Calculated properties

compound & space group & case & theory & remark & directionally averaged hole effective mass (harmonic mean) [m_0] \\
\hline
ordered YTa$_{0.5}$Nb$_{0.5}$O$_4$ & C2 & - & PBE & - & 1.832 \\
Na$_3$NbO$_8$ & I-42m & - & PBE & doubtful & 5.783 \\
BaPbTi$_2$O$_6$ & Amm2 & -0.75% equibiaxial strain in (001) & PBE & doubtful & 1.458 \\
Ga$_2$AlPAs$_2$ & Cm & -2% equibiaxial strain in (001) & PBE & - & 0.195 \\